Simulation summary

Calculations on InGaZnO4 (R3m) with Se on 11.1% of the Ga sites (1.4×10²¹ cm⁻³) (crystal with Ga and Zn in separate layers, periodic array of neutral dopants, at the undoped r2SCAN lattice, site symmetry m, no spin-orbit coupling) with TASK on r2SCAN geometries (remark: not checked against measurements; another form is close in energy, and other methods may prefer it; one dopant per cell can't show mixed charge states) yield a number of free carriers per dopant in the host's bands of 0.00. Calculations on 2H-MoSe2 (P63/mmc) with Te on 6.25% of the Se sites (2.0×10²¹ cm⁻³) (bulk layered crystal, periodic array of neutral dopants, at the undoped r2SCAN+rVV10 lattice, no spin-orbit coupling) with HSE06 on r2SCAN+rVV10 geometries (remark: not checked against measurements) yield a number of free carriers per dopant in the host's bands of 0.00, a computed band gap of the undoped host of 1.388 eV and a computed gap between the doped cell's filled and empty bands (at the sampled k-points) of 1.310 eV. Calculations on AlN (P63mc) at a doping level of 1.3×10²¹ cm⁻³ (2.78% substitution of Al by Sn) (periodic array of neutral dopants, at the undoped r2SCAN lattice, no spin-orbit coupling) with TASK on r2SCAN geometries (remark: not checked against measurements; one dopant per cell can't show mixed charge states) yield a number of free carriers per dopant in the host's bands of 0.00. With HSE06 on r2SCAN geometries, we obtain for substitutionally Hf-doped Zn2SnO4 (P4122) (12.5% of Sn sites, 1.5×10²¹ cm⁻³) (periodic array of neutral dopants, at the undoped r2SCAN lattice, no spin-orbit coupling) (remark: not checked against measurements) a number of free carriers per dopant in the host's bands of 0.00, a computed band gap of the undoped host of 3.226 eV and a computed gap between the doped cell's filled and empty bands (at the sampled k-points) of 3.358 eV. Calculations on HfS2 in space group P-3m1 doped to 1.7×10²¹ cm⁻³ with Re on the Hf sublattice (11.1% of sites) (bulk layered crystal, periodic array of neutral dopants, at the undoped r2SCAN+rVV10 lattice, no spin-orbit coupling) with LAK on r2SCAN+rVV10 geometries (remark: not checked against measurements; one dopant per cell can't show mixed charge states) yield a number of free carriers per dopant in the host's bands of 0.00. With HSE06 on r2SCAN+rVV10 geometries, we obtain for 2H-WS2 (P63/mmc) with Hf on 4.17% of the W sites (7.7×10²⁰ cm⁻³) (bulk layered crystal, periodic array of neutral dopants, at the undoped r2SCAN+rVV10 lattice, no spin-orbit coupling) (remark: not checked against measurements; one dopant per cell can't show mixed charge states) a number of free carriers per dopant in the host's bands of 0.00.